DFT results

SrGe2Br3Cl3 (Cm)
functional: r2SCAN+rVV10
remark: doubtful: the cell and its end members may not have kept one structure
mixing energy relative to SrGe₂Br₆ and SrGe₂Cl₆ in the C2/m structure: 0.680 meV/atom

α-MgCl₂, +1.8% shear, axes [1-100] and [11-20]
functional: PBEsol+D3
minimum optical phonon frequency ω_min at the Γ point (imaginary modes negative): 162.2 cm^-1

AgSn2Te3 (Immm), +3% uniaxial strain along [010]
functional: AM05
density of states N(E) averaged over approximately E_F ± 0.2 eV: 0.406 states/eV per atom

rhombohedral ZrHfAsP (R3m, No. 160)
functional: DFT (PBEsol)
bulk modulus K: 141 GPa

corundum-type In₂O₃
functional: DFT (PBEsol)
formation energy per atom: -1.6 eV/atom
lab value: formation enthalpy = -925.92 kJ/mol (α, 298 K)

tetragonal MoWSr₂O₈ (I-4, No. 82)
functional: DFT (PBEsol)
remark: doubtful
electron band mass: 2.88 m0

rhombohedral AlBN₂ (R3m, No. 160), P = 6 GPa
functional: DFT-LDA
V/N: 8 Å3/atom

hexagonal Rh₅Mg (P-62m, No. 189)
functional: AM05
formation energy per atom: -0.1 eV/atom

trigonal InGeCrF₆ (P3, No. 143), -0.75% axial strain in the [11-20] direction
functional: rVV10
unit-cell edge length a: 5.704 Å
density ρ: 3.985 g/cm^3
average nearest-neighbor distance ⟨d_NN⟩: 2.011 Å
mean ε_trans: 0.376 %

orthorhombic Sc₂SSe₂ (Immm, No. 71)
functional: DFT (PBEsol)
Voigt–Reuss–Hill shear modulus: 36.89 GPa
Young's modulus (Voigt–Reuss–Hill average): 90.59 GPa
Poisson's ratio ν_H in the Hill approximation: 0.228
longitudinal wave speed c_L in a polycrystal: 4.999 km s⁻¹
v_t (polycrystal): 2.968 km s⁻¹

tetragonal Ni₂IrMgC (P4/mmm, No. 123)
functional: PET-OMat-S (machine-learned potential)
formation energy per atom: -0.2 eV/atom

ZrTa5 (P2/m)
functional: HSE06 hybrid DFT
V/N: 19 Å3/atom